Relaxed structures from a DFT study of (CH3)3CNH2 adsorbed on Mo(110) precovered with 3.6 N(CH3)2 per nm²

They can include metastable forms and reference structures, such as a clean host or a free molecule. Learned potentials proposed many of the starting structures, and made any amorphous part.

A slab (C12H35Mo64N5), relaxed in rev-vdW-DF2 with the first 32 atoms held:
116
Lattice="10.9074 0 0 -3.6358 10.2836 0 0 0 25" pbc="T T F"
Mo 0 0 6
Mo 2.727 0 6
Mo 5.454 0 6
Mo 8.181 0 6
Mo -0.909 2.571 6
Mo 1.818 2.571 6
Mo 4.545 2.571 6
Mo 7.272 2.571 6
Mo -1.818 5.142 6
Mo 0.909 5.142 6
Mo 3.636 5.142 6
Mo 6.363 5.142 6
Mo -2.727 7.713 6
Mo 0 7.713 6
Mo 2.727 7.713 6
Mo 5.454 7.713 6
Mo 0.909 1.285 8.226
Mo 3.636 1.285 8.226
Mo 6.363 1.285 8.226
Mo 9.089 1.285 8.226
Mo 0 3.856 8.226
Mo 2.727 3.856 8.226
Mo 5.454 3.856 8.226
Mo 8.181 3.856 8.226
Mo -0.909 6.427 8.226
Mo 1.818 6.427 8.226
Mo 4.545 6.427 8.226
Mo 7.272 6.427 8.226
Mo -1.818 8.998 8.226
Mo 0.909 8.998 8.226
Mo 3.636 8.998 8.226
Mo 6.363 8.998 8.226
Mo 1.828 2.557 10.428
Mo 6.364 5.158 10.426
Mo -2.721 7.719 10.447
Mo 0.016 7.706 10.448
Mo 2.713 0.011 10.454
Mo 8.14 0.02 10.495
Mo 10.888 0.012 10.461
Mo 4.557 2.565 10.505
Mo 7.262 2.579 10.467
Mo 10.001 2.56 10.467
Mo 0.925 5.131 10.469
Mo 3.639 5.136 10.477
Mo 9.074 5.162 10.455
Mo 2.738 7.713 10.452
Mo 5.465 7.712 10.467
Mo 1.836 10.28 10.493
Mo -0.007 3.864 12.527
Mo 8.144 3.873 12.542
Mo 4.594 6.415 12.544
Mo 0.906 8.952 12.534
Mo 6.361 8.988 12.538
Mo 3.517 1.344 12.57
Mo -0.904 6.433 12.562
Mo -1.83 9.008 12.552
Mo 0.889 1.258 12.683
Mo 9.087 1.325 12.699
Mo 5.415 3.78 12.663
Mo 2.72 3.932 12.713
Mo 1.81 6.412 12.668
Mo 7.329 6.421 12.738
Mo 3.655 9.003 12.686
Mo 6.417 1.251 12.897
N -0.405 1.298 14.468
N 5.69 2.618 14.508
N 2.473 5.353 14.489
N 2.903 9.93 14.511
H 4.597 5.744 14.564
H 0.773 9.427 14.561
H 3.831 1.511 14.735
H -0.656 3.388 14.738
H 7.03 9.493 14.853
H 7.549 3.527 14.97
H 0.462 5.041 15.065
N 7.25 6.569 15.131
H -0.905 7.199 15.088
H 6.592 7.362 15.111
H 8.372 0.414 15.198
C 3.674 5.791 15.202
C 1.729 9.331 15.153
C 4.517 2.199 15.284
C -0.442 2.477 15.332
C 10.779 0.179 15.375
H 6.672 5.751 15.357
H 1.895 8.271 15.415
H -1.897 8.632 15.412
C 6.649 3.144 15.479
C 1.436 5.245 15.524
H 3.896 3.056 15.606
H 3.564 6.808 15.627
C 3.912 10.08 15.569
H 0.908 0.234 15.763
H -1.701 4.919 15.768
C -1.542 7.688 15.848
H 0.51 2.606 15.879
H 4.316 9.097 15.891
H 3.917 5.102 16.042
H 9.644 2.4 16.077
H 6.188 3.966 16.07
H 1.346 6.192 16.095
H 1.461 9.868 16.086
H 4.827 1.643 16.192
H 6.974 2.375 16.207
H 10.097 0.191 16.251
H 1.683 4.443 16.251
C 8.222 6.772 16.273
H 7.107 0.278 16.466
C 8.806 5.416 16.662
H -0.907 7.926 16.719
H 8.053 4.763 17.129
H 7.048 8.367 17.208
H -1.28 5.555 17.381
C 7.454 7.375 17.458
H 6.615 6.722 17.75
H 8.116 7.489 18.331

A slab (C12H35Mo64N5), relaxed in rev-vdW-DF2 with the first 32 atoms held:
116
Lattice="10.9074 0 0 -3.6358 10.2836 0 0 0 25" pbc="T T F"
Mo 0 0 6
Mo 2.727 0 6
Mo 5.454 0 6
Mo 8.181 0 6
Mo -0.909 2.571 6
Mo 1.818 2.571 6
Mo 4.545 2.571 6
Mo 7.272 2.571 6
Mo -1.818 5.142 6
Mo 0.909 5.142 6
Mo 3.636 5.142 6
Mo 6.363 5.142 6
Mo -2.727 7.713 6
Mo 0 7.713 6
Mo 2.727 7.713 6
Mo 5.454 7.713 6
Mo 0.909 1.285 8.226
Mo 3.636 1.285 8.226
Mo 6.363 1.285 8.226
Mo 9.089 1.285 8.226
Mo 0 3.856 8.226
Mo 2.727 3.856 8.226
Mo 5.454 3.856 8.226
Mo 8.181 3.856 8.226
Mo -0.909 6.427 8.226
Mo 1.818 6.427 8.226
Mo 4.545 6.427 8.226
Mo 7.272 6.427 8.226
Mo -1.818 8.998 8.226
Mo 0.909 8.998 8.226
Mo 3.636 8.998 8.226
Mo 6.363 8.998 8.226
Mo 7.248 2.59 10.445
Mo 6.368 5.159 10.427
Mo 2.735 7.715 10.448
Mo 7.27 10.277 10.447
Mo 2.713 0.005 10.455
Mo 8.138 0.017 10.476
Mo -0.895 2.569 10.47
Mo 1.806 2.57 10.461
Mo 4.561 2.562 10.498
Mo 0.921 5.141 10.467
Mo 3.636 5.135 10.477
Mo -1.811 5.15 10.472
Mo -2.714 7.716 10.465
Mo 0.01 7.703 10.453
Mo 5.463 7.713 10.459
Mo 1.833 10.271 10.482
Mo 9.037 1.29 12.544
Mo 8.143 3.899 12.544
Mo 4.583 6.436 12.526
Mo 0.896 8.962 12.54
Mo 6.362 9.03 12.541
Mo 3.567 1.333 12.556
Mo -0.882 6.366 12.582
Mo -1.847 9.027 12.587
Mo 0.936 1.281 12.684
Mo -0.038 3.778 12.685
Mo 5.447 3.792 12.668
Mo 2.752 3.945 12.679
Mo 1.788 6.412 12.666
Mo 7.329 6.45 12.724
Mo 3.654 8.993 12.677
Mo 6.422 1.257 12.898
N 0.324 2.378 14.471
N 5.878 2.7 14.524
N 2.438 5.39 14.483
H 4.556 5.732 14.54
N 2.985 9.914 14.527
H 9.138 1.882 14.636
H 0.839 9.561 14.592
H 4.042 1.66 14.879
H 7.741 3.711 14.862
N 7.02 6.765 15.049
H 6.238 7.437 14.983
H -1.566 8.311 14.996
H 2.283 2.943 15.06
H 0.474 4.879 15.121
H 5.003 10.126 15.132
C 3.64 5.838 15.182
C 1.78 9.398 15.187
C 10.062 1.985 15.251
H 6.589 5.869 15.307
C 4.791 2.278 15.411
C 6.896 3.255 15.415
H 1.882 8.329 15.44
C 1.425 2.386 15.451
C 1.365 5.402 15.496
H -1.482 5.807 15.486
H -2.99 9.267 15.519
H 3.555 6.874 15.561
C 4.021 9.927 15.573
H 1.753 1.355 15.688
H 10.239 1.037 15.795
H 4.257 3.144 15.847
H 1.066 6.437 15.751
C -2.281 8.483 15.831
H 9.807 2.766 16
H 7.316 2.491 16.099
H 6.451 4.045 16.059
H 3.869 5.181 16.052
H 4.072 8.942 16.082
H 1.565 9.942 16.128
C 7.912 7.184 16.189
H 5.186 1.676 16.252
H 7.434 0.4 16.354
H 1.097 2.853 16.401
H 1.707 4.92 16.433
C -1.981 6.07 16.434
H -1.704 8.853 16.694
H 8.444 5.164 16.835
H -1.22 6.399 17.158
H 6.311 8.214 17.262
C 7.033 7.399 17.43
H 6.471 6.484 17.677
H 7.65 7.665 18.302

A slab (C12H35Mo64N5), relaxed in rev-vdW-DF2 with the first 32 atoms held:
116
Lattice="10.9074 0 0 -3.6358 10.2836 0 0 0 25" pbc="T T F"
Mo 0 0 6
Mo 2.727 0 6
Mo 5.454 0 6
Mo 8.181 0 6
Mo -0.909 2.571 6
Mo 1.818 2.571 6
Mo 4.545 2.571 6
Mo 7.272 2.571 6
Mo -1.818 5.142 6
Mo 0.909 5.142 6
Mo 3.636 5.142 6
Mo 6.363 5.142 6
Mo -2.727 7.713 6
Mo 0 7.713 6
Mo 2.727 7.713 6
Mo 5.454 7.713 6
Mo 0.909 1.285 8.226
Mo 3.636 1.285 8.226
Mo 6.363 1.285 8.226
Mo 9.089 1.285 8.226
Mo 0 3.856 8.226
Mo 2.727 3.856 8.226
Mo 5.454 3.856 8.226
Mo 8.181 3.856 8.226
Mo -0.909 6.427 8.226
Mo 1.818 6.427 8.226
Mo 4.545 6.427 8.226
Mo 7.272 6.427 8.226
Mo -1.818 8.998 8.226
Mo 0.909 8.998 8.226
Mo 3.636 8.998 8.226
Mo 6.363 8.998 8.226
Mo 8.167 0.007 10.44
Mo 7.287 2.561 10.437
Mo 9.074 5.155 10.449
Mo 0.013 7.713 10.45
Mo 2.726 7.725 10.429
Mo 2.698 0.041 10.503
Mo 5.426 0.031 10.47
Mo 10.894 0.012 10.483
Mo -0.88 2.546 10.472
Mo 1.856 2.539 10.502
Mo 4.546 2.576 10.472
Mo 0.92 5.132 10.463
Mo 3.621 5.145 10.476
Mo 6.368 5.148 10.453
Mo -2.718 7.711 10.455
Mo 5.478 7.69 10.469
Mo -0.004 3.825 12.54
Mo 5.454 3.85 12.547
Mo 8.18 3.856 12.541
Mo 4.548 6.441 12.535
Mo 3.605 8.985 12.55
Mo 6.372 8.97 12.53
Mo -0.931 6.434 12.569
Mo 0.935 8.933 12.551
Mo -1.799 8.984 12.566
Mo 6.383 1.228 12.655
Mo 9.048 1.306 12.668
Mo 2.745 3.924 12.704
Mo 1.775 6.418 12.672
Mo 7.332 6.381 12.779
Mo 0.857 1.292 12.906
Mo 3.638 1.303 12.883
N 10.109 1.023 14.526
N 5.282 1.388 14.505
N 2.248 5.33 14.492
N 2.264 1.069 14.557
H 6.744 9.172 14.635
H 5.094 3.525 14.675
H 4.258 6.012 14.721
H -1.882 9.249 14.682
H 0.243 4.736 14.875
H 1.753 9.603 15.025
H -0.939 3.043 15.121
H 6.251 5.531 15.062
N 6.883 6.338 15.145
C 5.503 2.641 15.233
H 2.555 3.078 15.162
H 6.262 7.153 15.234
C 6.286 10.025 15.205
C 3.349 5.811 15.326
C -1.413 10.076 15.267
H 6.577 2.792 15.434
H 8.957 4.802 15.428
C 1.106 5.175 15.405
H 5.218 9.81 15.398
C 5.564 0.313 15.473
C 9.776 2.044 15.526
C 2.334 2.098 15.604
H -0.422 9.722 15.588
H -1.582 7.339 15.704
H 6.625 0.344 15.798
H 8.705 1.985 15.806
H 0.779 6.158 15.799
H 3.08 6.747 15.855
H 3.645 5.055 16.087
H 1.384 2.161 16.161
H 4.963 2.665 16.202
H 6.816 10.004 16.18
H -2.049 10.17 16.166
H 3.125 1.849 16.334
H 1.36 4.528 16.269
H 4.939 0.421 16.384
H 7.708 4.002 16.419
C 8.398 4.856 16.375
C 7.652 6.178 16.433
H -0.545 1.904 16.458
C -2.258 7.315 16.574
H -2.776 8.28 16.654
H 9.101 4.77 17.217
H 5.921 5.375 17.499
H -1.658 7.178 17.487
C 6.654 6.191 17.599
H 6.105 7.147 17.638
H 7.178 6.062 18.558

A slab (C12H35Mo64N5), relaxed in rev-vdW-DF2 with the first 32 atoms held:
116
Lattice="10.9074 0 0 -3.6358 10.2836 0 0 0 25" pbc="T T F"
Mo 0 0 6
Mo 2.727 0 6
Mo 5.454 0 6
Mo 8.181 0 6
Mo -0.909 2.571 6
Mo 1.818 2.571 6
Mo 4.545 2.571 6
Mo 7.272 2.571 6
Mo -1.818 5.142 6
Mo 0.909 5.142 6
Mo 3.636 5.142 6
Mo 6.363 5.142 6
Mo -2.727 7.713 6
Mo 0 7.713 6
Mo 2.727 7.713 6
Mo 5.454 7.713 6
Mo 0.909 1.285 8.226
Mo 3.636 1.285 8.226
Mo 6.363 1.285 8.226
Mo 9.089 1.285 8.226
Mo 0 3.856 8.226
Mo 2.727 3.856 8.226
Mo 5.454 3.856 8.226
Mo 8.181 3.856 8.226
Mo -0.909 6.427 8.226
Mo 1.818 6.427 8.226
Mo 4.545 6.427 8.226
Mo 7.272 6.427 8.226
Mo -1.818 8.998 8.226
Mo 0.909 8.998 8.226
Mo 3.636 8.998 8.226
Mo 6.363 8.998 8.226
Mo 9.984 2.59 10.445
Mo 6.377 5.119 10.428
Mo 9.077 5.159 10.441
Mo 5.435 0.009 10.458
Mo 10.861 0.017 10.507
Mo 1.832 2.565 10.478
Mo 4.523 2.576 10.46
Mo 7.313 2.554 10.467
Mo 0.925 5.139 10.453
Mo 3.608 5.163 10.467
Mo 0.025 7.703 10.461
Mo 2.72 7.71 10.459
Mo 5.484 7.708 10.484
Mo 8.154 7.722 10.472
Mo -0.909 10.272 10.453
Mo 4.585 10.261 10.49
Mo 6.327 1.29 12.531
Mo -0.01 3.858 12.549
Mo 5.479 3.871 12.527
Mo -0.86 6.437 12.54
Mo 4.558 6.417 12.516
Mo 0.863 1.27 12.551
Mo -1.804 9.026 12.554
Mo 0.899 9.044 12.58
Mo 3.643 8.998 12.551
Mo 3.684 1.334 12.718
Mo 2.666 3.829 12.677
Mo 8.134 3.853 12.663
Mo 7.35 6.43 12.669
Mo 1.817 6.439 12.767
Mo 9.112 1.279 12.921
Mo 6.362 8.928 12.931
N 3.183 2.626 14.469
N 8.665 2.827 14.502
H 3.423 9.682 14.541
N 7.058 7.455 14.554
N 5.561 10.105 14.593
H -0.278 3.726 14.71
H 1.217 1.877 14.795
H 5.087 3.559 14.781
H -1.927 8.383 14.828
H 6.766 2.004 14.989
H 5.174 6.549 14.957
H 3.125 7.21 14.979
N 2.323 6.576 15.091
H 2.729 5.639 15.225
C 4.319 9.656 15.225
H 0.249 0.173 15.323
C 4.259 3.087 15.346
C -1.195 3.473 15.29
C -2.631 7.693 15.34
H 0.396 8.436 15.271
C 2.128 2.139 15.363
C 7.568 2.602 15.451
H -2.088 6.748 15.521
C 6.13 6.774 15.465
H -0.153 5.946 15.598
C 10.138 0.041 15.703
H 9.331 4.415 15.722
H 4.434 8.656 15.672
H 7.131 3.563 15.787
H 6.552 5.806 15.802
H 2.463 1.246 15.93
H 4.695 2.254 15.935
H 7.639 0.055 16.038
H -0.841 2.835 16.125
H 1.826 2.919 16.095
H 3.885 3.848 16.067
H 1.815 9.123 16.102
C 1.018 8.369 16.182
H 9.848 0.926 16.296
C 1.581 6.959 16.342
H -2.86 8.143 16.328
H 7.933 2.075 16.357
H 5.92 7.376 16.373
H 6.495 9.463 16.394
C 0.454 5.955 16.514
H 0.849 4.939 16.673
H 0.391 8.627 17.05
H -0.184 6.218 17.372
H 3.373 7.611 17.419
C 2.543 6.896 17.537
H 2.97 5.886 17.645
H 2.014 7.143 18.47

A slab (C8H24Mo64N4), relaxed in rev-vdW-DF2 with the first 32 atoms held:
100
Lattice="10.9074 0 0 -3.6358 10.2836 0 0 0 25" pbc="T T F"
Mo 0 0 6
Mo 2.727 0 6
Mo 5.454 0 6
Mo 8.181 0 6
Mo -0.909 2.571 6
Mo 1.818 2.571 6
Mo 4.545 2.571 6
Mo 7.272 2.571 6
Mo -1.818 5.142 6
Mo 0.909 5.142 6
Mo 3.636 5.142 6
Mo 6.363 5.142 6
Mo -2.727 7.713 6
Mo 0 7.713 6
Mo 2.727 7.713 6
Mo 5.454 7.713 6
Mo 0.909 1.285 8.226
Mo 3.636 1.285 8.226
Mo 6.363 1.285 8.226
Mo 9.089 1.285 8.226
Mo 0 3.856 8.226
Mo 2.727 3.856 8.226
Mo 5.454 3.856 8.226
Mo 8.181 3.856 8.226
Mo -0.909 6.427 8.226
Mo 1.818 6.427 8.226
Mo 4.545 6.427 8.226
Mo 7.272 6.427 8.226
Mo -1.818 8.998 8.226
Mo 0.909 8.998 8.226
Mo 3.636 8.998 8.226
Mo 6.363 8.998 8.226
Mo 9.985 2.591 10.44
Mo 6.376 5.121 10.434
Mo 9.077 5.158 10.44
Mo 5.435 0.006 10.456
Mo 10.858 0.018 10.51
Mo 1.836 2.562 10.474
Mo 4.527 2.57 10.464
Mo 7.314 2.553 10.47
Mo 0.932 5.146 10.457
Mo 3.629 5.152 10.455
Mo 0.005 7.715 10.452
Mo 2.72 7.709 10.455
Mo 5.475 7.709 10.489
Mo 8.148 7.726 10.476
Mo -0.911 10.275 10.454
Mo 4.584 10.261 10.49
Mo 6.334 1.285 12.535
Mo 0.005 3.861 12.543
Mo 5.483 3.865 12.533
Mo -0.872 6.448 12.546
Mo 0.866 1.27 12.554
Mo 1.828 6.403 12.613
Mo 4.518 6.405 12.553
Mo -1.802 9.022 12.562
Mo 0.891 9.031 12.588
Mo 3.62 8.983 12.565
Mo 3.696 1.326 12.716
Mo 2.67 3.836 12.692
Mo 8.148 3.861 12.665
Mo 7.335 6.429 12.662
Mo 9.113 1.286 12.922
Mo 6.349 8.935 12.926
N 3.219 2.631 14.452
N 8.747 2.889 14.506
N 7.018 7.446 14.536
H 3.367 9.716 14.531
N 5.52 10.107 14.585
H 5.134 3.579 14.729
H -0.14 3.699 14.671
H 1.277 1.836 14.814
H -1.949 8.333 14.841
H 5.062 6.663 14.933
H 6.846 2.109 15.043
C 4.261 9.68 15.216
H 0.212 0.159 15.317
C 4.29 3.148 15.31
C -1.074 3.529 15.258
C -2.672 7.657 15.342
C 2.172 2.17 15.371
C 6.044 6.798 15.429
C 7.666 2.695 15.484
H -2.14 6.704 15.529
H -1.39 4.514 15.649
C 10.097 0.045 15.695
H 6.402 5.799 15.741
H 4.335 8.678 15.66
H 7.253 3.667 15.821
H 4.721 2.349 15.946
H 7.591 0.097 16.016
H 2.532 1.323 15.988
H 1.843 2.986 16.046
H 3.909 3.958 15.963
H -0.745 2.908 16.114
H 9.82 0.945 16.271
H 5.874 7.392 16.349
H 7.998 8.109 16.325
H 8.039 2.169 16.384
H 6.441 9.479 16.399
